fourth transition state in the aqueous cleavage of the Si-N bond of Si(NH2)2F-NHSiH3 (a cluster model of silicon nitride) by HF2⁻, 1 further explicit water, etchant at 1 mol/L, associative path; at this point: H transfer
functional: B3LYP-D4/C-PCM
Si-N bond distance (bond to the leaving group): 1.918 Å
imag. freq. (abs. value): 876 cm-1

gas-phase dissociation BMe3(OH2) → BMe2(OH2) + CH3
functional: ωB97M-V//ωB97X-D3(BJ)
remark: not checked against measurements
ΔE_diss(0 K): 4.35 eV

surface-hydroxylated m-HfO₂(-111) (2.3 OH_t and 2.3 OH_br per nm²), F atom (in ClF, which has no bond to the surface; bonded to Cl; accepting an H bond from O) of reacted ClF3 (split into ClF2 (on Hf) and F (on Hf)), adsorption density 0.76 nm⁻²
functional: r²SCAN on r²SCAN+rVV10 geometries
remark: other products may be lower
F Bader charge (ground state): -0.47 e

gaseous WCl5(NHMe), name: pentachloro(methylamido)tungsten
functional: r²SCAN-D4//ωB97X-D3(BJ)
remark: not checked against measurements; the ion is at best metastable
first adiabatic ionization energy: 8.71 eV

dissociative electron attachment to gas-phase MoSCl yielding MoCl⁻ + S
functional: ωB97M-V//ωB97X-D3(BJ)
remark: not checked against measurements; a ground state's spin is unsure
minimum energy thermochemically required for the reaction at 0 K: 3.13 eV

Cu₂O(100) with 5.6 bridging OH/nm² (model of native copper oxide), HfCl4 adsorbed on a full inhibitor layer of butanethiol (bound by BuSH + OH* → C4H9S* + H2O; 5.6 per nm²), surface cell area 1.43 nm²
functional: rev-vdW-DF2//r²SCAN+rVV10
remark: not checked against measurements
E_ads of the molecule (negative = bound): -0.28 eV

(110)-oriented PtAl₂ (calcium fluoride structure) with adsorbed chlorine at one atom per surface cell, periodic surface cell of 148 Å²
functional: r²SCAN + Boltzmann transport
remark: this method missed its lab check on pure metals
1 − p, with p the Fuchs specularity parameter (0 for specular reflection): 0.459
current-direction-averaged slope of film resistivity versus inverse thickness per surface, thick-film limit: 6.67 μΩ cm nm
surface-scattering contribution to the resistivity–thickness product per surface, thick-film limit, current along [1-10]: 5.69 μΩ cm nm
surface-scattering contribution to the resistivity–thickness product per surface, thick-film limit, current along [001]: 7.64 μΩ cm nm
diffuse scattering cross-section per defect, σ_diff: 14.0 Å²
defect-induced increase in the resistivity-thickness product, scaled to a defect density of 1 nm⁻²: 2.03 μΩ cm nm

wurtzite GaN with substitutional Mg on 12.5% of cations, charge-compensated by N vacancies on 4.17% of the N sublattice, zero stress, one Ga₄₂Mg₆N₄₆ special quasirandom structure (SQS)
functional: GGA-PBEsol
remark: not checked against measurements; the gap is narrow, which makes responses unsure
square of the thickness-mode electromechanical coupling factor k_t: 3.0 %